DFT results

[rev-vdW-DF2] Ta(CH3)(NH2)Cl2 adsorbate on an ε-TaN(10-11) slab with N termination (remark: some starts fell apart, so it may be short-lived): shortest bond from adsorbate Ta to surface N = 2.04 Å, shortest bond from adsorbate Ta to surface Ta = 2.89 Å, shortest bond from adsorbate C to surface Ta = 2.46 Å, shortest bond from adsorbate H to surface Ta = 2.11 Å, shortest bond from adsorbate Cl to surface Ta = 2.68 Å, shortest bond from adsorbate N to surface Ta = 2.20 Å